PtTeSe4 in C2/m, P substituting for Se (2-fold site), 1 in 24 by N12 -> density of states within about 0.4 eV of the Fermi level 0.377 states/eV per atom
Ti2AlC MAX phase in P63/mmc, No. 194, chromium-on-aluminum substitution, substituted fraction x = 1/8 by PBEsol -> density of states within about 0.4 eV of the Fermi level 0.516 states/eV per atom, spin polarisation near the Fermi level 4.65 %, net spin moment of the cell 3.783 μB, largest spin moment on one atom 3.178 μB
SrRuO3 (SRO) in C2221, No. 20, lead-on-strontium substitution (10-fold site), substituted fraction x = 1/8 by TM -> density of states within about 0.4 eV of the Fermi level 0.592 states/eV per atom
Fe2Al3Si in Fd-3m, No. 227, gallium-on-iron substitution, substituted fraction x = 1/8 by r2SCAN+rVV10 (remark: doubtful: the average over energy may be far from the value at the Fermi level itself, and can even change the other way) -> density of states within about 0.4 eV of the Fermi level 0.494 states/eV per atom
Hf3ZrSe6Te2 in P2/m, No. 10, neutral antisite hafnium on the tellurium sublattice, supercell of 24 atoms by rev-vdW-DF2 -> density of states within about 0.4 eV of the Fermi level 0.414 states/eV per atom
BaPtCu in P-6m2, Ni substituting for Pt, 1 in 8 by OFR2 -> density of states within about 0.4 eV of the Fermi level 0.464 states/eV per atom
K2AuBr4 in P4/mmm, No. 123, neutral potassium vacancy, supercell of 28 atoms by r2SCAN -> density of states within about 0.4 eV of the Fermi level 0.317 states/eV per atom
MoMn2Al in Fm-3m, No. 225, neutral antisite molybdenum on the manganese sublattice, supercell of 32 atoms by r2SCAN (remark: doubtful) -> density of states within about 0.4 eV of the Fermi level 0.504 states/eV per atom, spin polarisation near the Fermi level 1.86 %, net spin moment of the cell 40.68 μB, largest spin moment on one atom 3.500 μB
Cu4Zn4Al in I4/mmm, No. 139, gold-on-zinc substitution, substituted fraction x = 1/12 by LDA -> density of states within about 0.4 eV of the Fermi level 0.244 states/eV per atom
GeSi5C2 in P3m1, No. 156, nitrogen-on-carbon substitution (next to 4 Si), substituted fraction x = 1/8 by MS-PBEl -> density of states within about 0.4 eV of the Fermi level 0.179 states/eV per atom
YZrCu4Si4 in P4/mmm, No. 123, iron-on-copper substitution, 6.25% Fe-doped by PBEsol -> density of states within about 0.4 eV of the Fermi level 0.276 states/eV per atom, spin polarisation near the Fermi level -4.25 %, net spin moment of the cell 1.017 μB, largest spin moment on one atom 0.911 μB
CaHfCu4Al2 in P-6m2, No. 187 by HSE06 -> density of states within about 0.4 eV of the Fermi level 0.333 states/eV per atom
LaNi3GaB in P-31m, No. 162, neutral gallium vacancy, supercell of 36 atoms by HSE06 -> density of states within about 0.4 eV of the Fermi level 0.420 states/eV per atom
Sc9Bi3C2N in P-3m1, No. 164 by r2SCAN -> density of states within about 0.4 eV of the Fermi level 0.707 states/eV per atom, energy of mixing from Sc3BiN and Sc3BiC in the Pm-3m structure -0.928 meV/atom
MnPt4Pd3 in I4/mmm, No. 139, neutral antisite platinum on the manganese sublattice, supercell of 32 atoms by PBEsol -> density of states within about 0.4 eV of the Fermi level 1.281 states/eV per atom, spin polarisation near the Fermi level 12.72 %, largest spin moment on one atom 3.725 μB
ZrGaAl2 in P4/mmm, neutral Zr interstitial, 32-atom cell by PBEsol -> density of states within about 0.4 eV of the Fermi level 0.443 states/eV per atom